CsKIn2F6 (space group R3) / SevenNet-l3i5 (machine-learned potential) / transverse acoustic velocity v_T in polycrystalline form: 1.561 km/s / θ_D^el: 190.0 K
Nb3W3Ga2 (space group R32) / SevenNet-l3i5 (machine-learned potential) / transverse acoustic velocity v_T in polycrystalline form: 2.332 km/s / θ_D^el: 306.2 K
Fr2Pd3Te4 (space group Fmmm) / DFT-PBEsol / transverse acoustic velocity v_T in polycrystalline form: 1.038 km/s / θ_D^el: 107.4 K
Hf2Zr4S3 (space group P-1) / PET-MAD-S 1.6 (machine-learned potential) / transverse acoustic velocity v_T in polycrystalline form: 2.950 km/s / θ_D^el: 360.7 K
FeCo4Pd2Pt3 (space group Pmm2) / EAM (force field) / transverse acoustic velocity v_T in polycrystalline form: 2.143 km/s / θ_D^el: 306.2 K
Fe2Co3Pd3 (space group P3m1) / DFT-r2SCAN / transverse acoustic velocity v_T in polycrystalline form: 2.476 km/s / θ_D^el: 352.7 K
La3YSi4 (space group Amm2) / DFT-r2SCAN / transverse acoustic velocity v_T in polycrystalline form: 3.144 km/s / θ_D^el: 354.4 K
LiCuZnHfS4 (space group P222) / DFT (LDA) / transverse acoustic velocity v_T in polycrystalline form: 1.821 km/s / θ_D^el: 228.9 K
FeRu3Co2Ni2 (space group Fmm2) / PET-OMat-S (machine-learned potential) / transverse acoustic velocity v_T in polycrystalline form: 3.192 km/s / θ_D^el: 460.4 K
Fe10CoNi (space group P-1) / MEAM (force field) / transverse acoustic velocity v_T in polycrystalline form: 3.081 km/s / θ_D^el: 452.4 K
HfLi2Au2Hg (space group Cm) / DFT-r2SCAN / transverse acoustic velocity v_T in polycrystalline form: 1.344 km/s / θ_D^el: 171.9 K
Sr4AgAu3Bi4 (space group P-43m) / DFT-PBEsol / transverse acoustic velocity v_T in polycrystalline form: 1.537 km/s / θ_D^el: 166.1 K